Calculations on the recoil ejection of O from the surface of fluorinated monoclinic ZrO2(-111), with 18.0 F per nm² (kick 25° from the outward normal at a random open azimuth to the O atom, which has 3 O-Zr bonds to the surface and lies 1.89 Å below the highest atom, 1.33 nm² cell at 0 K) with r²SCAN molecular dynamics (remark: not checked against measurements) yield a residual outward E_k of escaped O (est., E_recoil = 11.41 eV) of 0.00 eV, a residual outward E_k of escaped O (est., E_recoil = 12.04 eV) of 0.29 eV and a residual outward E_k of escaped O (est., E_recoil = 15.01 eV) of 3.32 eV. Calculations on the recoil ejection of O from the surface of bare rutile TiO2(110) (kick along the outward normal to the O atom, which has 2 O-Ti bonds to the surface and is outermost, 1.15 nm² cell at 0 K) with r²SCAN molecular dynamics (remark: not checked against measurements) yield a residual outward E_k of escaped O (est., E_recoil = 8.89 eV) of 0.19 eV and a residual outward E_k of escaped O (est., E_recoil = 11.74 eV) of 3.27 eV. Calculations on the recoil ejection of O from the surface of (100)-oriented aluminum with 0.8 × 10¹⁴ oxygen atoms/cm² added to its bare surface (oxygen at the very top of the slab, attached through 3 O–Al bonds, recoiling perpendicularly outward, 0 K, 1.27 nm² cell) with r²SCAN molecular dynamics (remark: not checked against measurements) yield a residual outward E_k of escaped O (est., E_recoil = 9.129 eV) of 0.58 eV and a residual outward E_k of escaped O (est., E_recoil = 10.72 eV) of 2.62 eV. Calculations on the recoil ejection of O from the surface of initially bare cubic TaN(100), then modified (N replaced by O: 7.8 per nm²) (kick along the outward normal to the O atom, which has 2 O-Ta bonds to the surface and is outermost, 0.77 nm² cell at 0 K) with r²SCAN molecular dynamics (remark: not checked against measurements) yield a residual outward E_k of escaped O (est., E_recoil = 9.367 eV) of 0.37 eV and a residual outward E_k of escaped O (est., E_recoil = 12.5 eV) of 3.54 eV.